crystal	symmetry	case	theory	remark	calculated widest band gap in the vicinity of the Fermi level [eV]	calculated E_gap (HOMO-LUMO) [eV]
ordered Cd0.375Zn0.625S0.5Se0.5	P1	-	PBE0@PBE	-	2.947	2.947
Cd6SSe5	R3	Sb_Cd (site 3 of 4), on 1 of 12 sublattice sites	AM05	doubtful: the moment doesn't fit the electron count, so bands are partly filled on this k-mesh	0.683	0.000